With DFT (r2SCAN), we obtain for tetragonal In2Ni2Ba (P4/nmm) a spectral width of the hyperbolic regime of 0.00 eV and a ⟨ε2^inter⟩ (800–2500 nm) of 36.

Calculations on tetragonal In4Pt3PdSr2 (P-4m2) with DFT (r2SCAN) yield a spectral width of the hyperbolic regime of 0.00 eV and a ⟨ε2^inter⟩ (800–2500 nm) of 40.

With DFT (r2SCAN), we obtain for orthorhombic AlGaAg2 (Pmm2) a spectral width of the hyperbolic regime of 0.00 eV and a ⟨ε2^inter⟩ (800–2500 nm) of 56.

With DFT (r2SCAN), we obtain for tetragonal BiAl2Au2 (I4/mmm) a spectral width of the hyperbolic regime of 0.00 eV and a ⟨ε2^inter⟩ (800–2500 nm) of 55.

With DFT (r2SCAN), we obtain for Y2RhCu (Amm2) a spectral width of the hyperbolic regime of 0.00 eV and a ⟨ε2^inter⟩ (800–2500 nm) of 33.

With DFT (r2SCAN), we obtain for tetragonal AuNb2Hf (P4mm) a spectral width of the hyperbolic regime of 0.00 eV and a ⟨ε2^inter⟩ (800–2500 nm) of 53.

Calculations on rhombohedral SnGaPdSr (R3m) with DFT (r2SCAN) yield a spectral width of the hyperbolic regime of 0.00 eV and a ⟨ε2^inter⟩ (800–2500 nm) of 19.

With DFT (r2SCAN), we obtain for Pt8ZnB2 (C2/m) a spectral width of the hyperbolic regime of 0.00 eV and a ⟨ε2^inter⟩ (800–2500 nm) of 49.

With DFT (r2SCAN), we obtain for orthorhombic Zn6HfMg (Amm2) a spectral width of the hyperbolic regime of 0.00 eV and a ⟨ε2^inter⟩ (800–2500 nm) of 43.

With DFT (r2SCAN), we obtain for Y2RhCu3Ge4 (P-4m2) a spectral width of the hyperbolic regime of 0.00 eV and a ⟨ε2^inter⟩ (800–2500 nm) of 34.

With DFT (r2SCAN), we obtain for orthorhombic GaZnAg2Ba (Imm2) a spectral width of the hyperbolic regime of 0.00 eV and a ⟨ε2^inter⟩ (800–2500 nm) of 40.

With DFT (r2SCAN), we obtain for orthorhombic Pt2MgSc3 (Pmc2_1) a spectral width of the hyperbolic regime of 0.00 eV and a ⟨ε2^inter⟩ (800–2500 nm) of 35.

With DFT (r2SCAN), we obtain for monoclinic Al2Au2Ba (C2/c) a spectral width of the hyperbolic regime of 0.00 eV and a ⟨ε2^inter⟩ (800–2500 nm) of 33.

With DFT (r2SCAN), we obtain for Mg3ZnGa4 (C2/m) a spectral width of the hyperbolic regime of 0.00 eV and a ⟨ε2^inter⟩ (800–2500 nm) of 52.

With DFT (r2SCAN), we obtain for Nb5WMo6 (Immm) a spectral width of the hyperbolic regime of 0.00 eV and a ⟨ε2^inter⟩ (800–2500 nm) of 32.

With DFT (r2SCAN), we obtain for rhombohedral SnZn8Au6 (R-3) a spectral width of the hyperbolic regime of 0.00 eV and a ⟨ε2^inter⟩ (800–2500 nm) of 49.

Calculations on hexagonal AlZn2Mg3Y3 (P-62m) with DFT (r2SCAN) yield a spectral width of the hyperbolic regime of 0.00 eV and a ⟨ε2^inter⟩ (800–2500 nm) of 35.

With DFT (r2SCAN), we obtain for tetragonal InRu2La5 (I4/mcm) a spectral width of the hyperbolic regime of 0.00 eV and a ⟨ε2^inter⟩ (800–2500 nm) of 46.

Calculations on rhombohedral Ti5AuN4 (R-3m) with DFT (r2SCAN) yield a spectral width of the hyperbolic regime of 0.00 eV and a ⟨ε2^inter⟩ (800–2500 nm) of 54.

Calculations on tetragonal In5Mg (P4/mmm) with DFT (r2SCAN) yield a spectral width of the hyperbolic regime of 0.00 eV and a ⟨ε2^inter⟩ (800–2500 nm) of 82.

With DFT (r2SCAN), we obtain for orthorhombic Zn5Pd4Y2 (Fmmm) a spectral width of the hyperbolic regime of 0.00 eV and a ⟨ε2^inter⟩ (800–2500 nm) of 38.

With DFT (r2SCAN), we obtain for tetragonal YAsSe (I4/mmm) a spectral width of the hyperbolic regime of 1.77 eV and a ⟨ε2^inter⟩ (800–2500 nm) of 7.1.

Calculations on orthorhombic GaCu5Ge (Cmcm) with DFT (r2SCAN) yield a spectral width of the hyperbolic regime of 0.00 eV and a ⟨ε2^inter⟩ (800–2500 nm) of 38.

With r²SCAN+rVV10, we obtain for rhombohedral SnIn4AgSe8 (R3m) a spectral width of the hyperbolic regime of 0.00 eV and a ⟨ε2^inter⟩ (800–2500 nm) of 1.7.

With DFT (r2SCAN), we obtain for Sr2Ir3PdAs4 (P-4m2) a spectral width of the hyperbolic regime of 0.00 eV and a ⟨ε2^inter⟩ (800–2500 nm) of 36.

Calculations on tetragonal AlZnPd2 (P4/mmm) with DFT (r2SCAN) yield a spectral width of the hyperbolic regime of 0.00 eV and a ⟨ε2^inter⟩ (800–2500 nm) of 14.

Calculations on Sc8OSe4S3 (R-3m) with DFT (r2SCAN) yield a spectral width of the hyperbolic regime of 0.25 eV and a ⟨ε2^inter⟩ (800–2500 nm) of 26.

With DFT (r2SCAN), we obtain for monoclinic Ga2Zn4Sr3 (C2/m) a spectral width of the hyperbolic regime of 0.00 eV and a ⟨ε2^inter⟩ (800–2500 nm) of 39.

Calculations on Hf4NiGa (I422) with DFT (r2SCAN) yield a spectral width of the hyperbolic regime of 0.00 eV and a ⟨ε2^inter⟩ (800–2500 nm) of 55.

Calculations on tetragonal Pd6ThY (P4/mmm) with DFT (r2SCAN) yield a spectral width of the hyperbolic regime of 0.00 eV and a ⟨ε2^inter⟩ (800–2500 nm) of 2.6.

Calculations on hexagonal PbPdDy (P-62m) with DFT (r2SCAN) yield a spectral width of the hyperbolic regime of 0.14 eV and a ⟨ε2^inter⟩ (800–2500 nm) of 31.

With DFT (r2SCAN), we obtain for LaRh5P2 (Immm) a spectral width of the hyperbolic regime of 0.00 eV and a ⟨ε2^inter⟩ (800–2500 nm) of 36.